Computed values

Crystal	Space group	System	measured	Method	Result
tetragonal PbTh2O2	I4/mmm	-	-	r2SCAN	energy of formation -2.70 eV per atom
trigonal RbPbAu3Si2Te6(10-10) surface	P312	-	-	r2SCAN+rVV10	surface energy 0.26 J/m²
tetragonal Pd4Cu2AgH3	I4mm	spin-orbit: if heavy	-	isotropic Eliashberg theory in r2SCAN	superconducting temperature by isotropic Eliashberg theory in r2SCAN, with any correction for spin-orbit coupling 0.8 K
monoclinic AuO	P21/c	-	-	r2SCAN	shear modulus 28 GPa; Young's modulus 76 GPa
orthorhombic GeTe	Cmc21	-	GeTe (R3m): formation enthalpy -33.5 kJ/mol	r2SCAN+D4	energy of formation 0.07 eV per atom
orthorhombic SrPdO3	Pnma	-	-	r2SCAN+rVV10	energy of formation -1.65 eV per atom
hexagonal Ni3In2Ga	P-6m2	-	-	r2SCAN	density 8.26 g/cm³; energy above competing phases 17 meV/atom; cohesive energy 3.87 eV/atom; states at Fermi level 0.44 per eV per atom
tetragonal Na4Ag3Al10Si4	P4/nmm	-	-	r2SCAN	theoretical band gap 0.00 eV